According to r²SCAN, Zr9Mo4Ru [P63/mmc] has a ΔE_f of -0.12 eV/atom.
At the r2SCAN+rVV10 level, Cs2PoBr6 [Fm-3m] shows an average net Bader charge per Cs atom of 0.86 e, an average net Bader charge per Po atom of 1.64 e and an average net Bader charge per Br atom of -0.56 e.
According to r²SCAN, HfVRh6 [P4/mmm] has an absorptive part of the interband relative permittivity at 0.5 eV of 54, an absorptive part of the interband relative permittivity at 0.75 eV of 47, an absorptive part of the interband relative permittivity at 1 eV of 57, an absorptive part of the interband relative permittivity at 1.25 eV of 57, an absorptive part of the interband relative permittivity at 1.5 eV of 67 and an absorptive part of the interband relative permittivity at 2 eV of 41.
According to r2SCAN+U, MgNiP2O7 [P-1] has an elastic constant C11 of 256 GPa, an elastic constant C12 of 79.5 GPa, an elastic constant C13 of 47.4 GPa, an elastic constant C22 of 152 GPa, an elastic constant C23 of 25.1 GPa and an elastic constant C33 of 121 GPa.
According to r²SCAN, BiAlIrO6 [P-31c] has a Pugh's ratio B/G of 1.91, a longitudinal sound velocity v_L of 5.44 km s⁻¹, a sound velocity v_T (shear mode) of 3.02 km s⁻¹, an average speed of sound of 3.36 km s⁻¹, a Debye temperature (Θ_D) of 436 K and a lower limit of lattice thermal conductivity of 1.2 W m-1 K-1.
At the r²SCAN level, Hf3Fe8Sn [R3m] shows a magnetic moment of 1.33 μ_B/atom.
According to r²SCAN, MgPd7Sb2 [I4/mmm] (remark: metallic, and in good metals electrons carry most of the heat) has a Pugh's ratio B/G of 3.26, a longitudinal sound velocity v_L of 4.48 km s⁻¹, a sound velocity v_T (shear mode) of 2.09 km s⁻¹, an average speed of sound of 2.36 km s⁻¹, a Debye temperature (Θ_D) of 270 K and a lower limit of lattice thermal conductivity of 0.71 W m-1 K-1.
According to r²SCAN, Ca2MgPd4As3 [P-4m2] has an average Bader volume per Ca atom of 13.9 Å3, an average Bader volume per Mg atom of 6.2 Å3, an average Bader volume per Pd atom of 22.3 Å3 and an average Bader volume per As atom of 22.3 Å3.